Computed values

trigonal PdTe2 (No. 164) was studied in TPSS, where its DOS within ~0.2 eV of EF equals 0.483 states/eV per atom and its average Fermi velocity equals 6.453 10⁵ m/s. Within PET-OMat-S (machine-learned potential), trigonal LiAg (No. 156) (+2% uniaxial strain along [11-20]) is found to have an E_strain of 0.515 meV atom⁻¹ and a uniaxial stress (tension positive) of 0.582 GPa. Within SCAN, tetragonal ZrGeO4 (No. 119) is found to have a hole eff. mass (directional harmonic avg.) of 4.787 mₑ. Within DFT (LDA), monoclinic ordered Si0.5Ge0.5 (No. 6) is found to have a cell volume per atom of 20.6 Å^3/atom. orthorhombic Pb3HfTi2O9 (No. 25) was studied in DFT (LDA), where its theoretical Eg equals 1.90 eV. tetragonal ordered Hf0.25Zr0.75O2 (No. 115) (-1.5% biaxial strain in the (001) plane) was studied in DFT-PBE, where its theoretical lowest direct bandgap equals 4.231 eV. orthorhombic CoCuSi2 (No. 31) was studied in DFT (LDA) (remark: doubtful: it includes the strain energy of another functional's geometry), where its enthalpy of formation equals -0.24 eV atom⁻¹. Within DFT-PBEsol, hP12-WB2 (No. 194) (at 8 GPa) is found to have an a of 2.977 Å, a lattice parameter c of 13.87 Å, a density ρ of 12.82 g/cm3, an average distance from each atom to its closest neighbor of 1.919 Å and an average distance from the W site to its 10 nearest neighbors of 2.320 Å. Experiment gives WB2 (hexagonal) at ambient pressure a density of 12.75 g/cm³. Experiment gives WB2 (hexagonal, P63/mmc) at ambient pressure a = 2.983, c = 13.879 Å.